Calculated properties

La2RhSi (Amm2) by r2SCAN → states at the Fermi level per eV per atom of its element (La 5d) 1.12, states at the Fermi level per eV per atom of its element (La 4f) 0.12, states at the Fermi level per eV per atom of its element (Rh 4d) 0.52, states at the Fermi level per eV per atom of its element (Si 3p) 0.50
HfNi6Sn (P4/mmm) by r2SCAN → electrons per atom (filled shells, Sn 5p) 3.0, band centre from the Fermi level (filled shells, Sn 5p) -4.64 eV
MnNbO4 (Pm) by r²SCAN+U → electron mass (along b) 1.2 m_e, electron mass (at 4° from c) 3.8 m_e, electron mass (at 4° from the normal to the bc plane) 7.0 m_e
MgPt3Zn2 (P4/mmm) by r2SCAN → states at Fermi level with spin-orbit coupling 0.20 per eV per atom, cohesive energy with spin-orbit coupling 4.04 eV/atom
Mn3Ni2 (P4/mmm) by r2SCAN → interband ε2 (0.5 eV) 82, interband ε2 (0.75 eV) 55, interband ε2 (1 eV) 29, interband ε2 (1.25 eV) 18, interband ε2 (1.5 eV) 16, interband ε2 (2 eV) 13
Cl12MnV5 (C2/m) by r²SCAN+U+rVV10 → volume 21.8 Å³/atom
SrTeO4 (C2/c) by r2SCAN → hole mass (at 2° from a) 1.4 m_e, hole mass (along b) 7.3 m_e, hole mass (at 2° from the normal to the ab plane) 21 m_e
Te6TiV2 (C2/m) by r²SCAN+rVV10 → energy of formation -0.57 eV/atom
Mg2N4SiSn (I-42m) by r2SCAN → electrons per atom (filled shells, Sn 5s) 1.0, band centre from the valence band top (filled shells, Sn 5s) -8.25 eV, electrons per atom (filled shells, Sn 5p) 1.3, band centre from the valence band top (filled shells, Sn 5p) -3.68 eV, electrons per atom (filled shells, Si 3p) 1.1, band centre from the valence band top (filled shells, Si 3p) -4.11 eV
InPt4Sb3Sr2 (P-4m2) by r2SCAN → nearest neighbours (Pt–Sb) 2.63 Å, nearest neighbours (Pt–In) 2.70 Å, nearest neighbours (Sr–Pt) 3.48 Å
LiMn3O8Zn2 (C2/m) by r²SCAN+U → electron density of states mass 0.47 m_e, effective density of conduction states at 300 K 8.2e+18 per cm³, distance to the next conduction band of its spin 0.07 eV, distance to the conduction bottom of the other spin 0.86 eV, hole mass 1.9 m_e, hole density of states mass 1.3 m_e
CS3Se2Y6 (C2/m) by r2SCAN → energy of formation -1.96 eV/atom
CrF3·3H2O (R3m) by r²SCAN+U+rVV10 → field gradient Vzz (Cr) -0.40 ×10²¹ V/m², field gradient's asymmetry (Cr) 0.00, quadrupole coupling size (Cr) 1.45 MHz, highest NQR line (Cr) 0.724 MHz, field gradient Vzz (O) -14.1 ×10²¹ V/m², field gradient's asymmetry (O) 0.54
Ni2YZn (Pmma) by r2SCAN → volume 15.9 Å³/atom
CoGaY4 (C2/c) by r2SCAN → states at the Fermi level per eV per atom of its element (Y 4d) 0.66, states at the Fermi level per eV per atom of its element (Co 3d) 0.33, states at the Fermi level per eV per atom of its element (Ga 4s) 0.021, states at the Fermi level per eV per atom of its element (Ga 4p) 0.36
Na2Ca4ZrNbSi4O17F (P21) by r2SCAN → elastic constant (C46) 0.2 GPa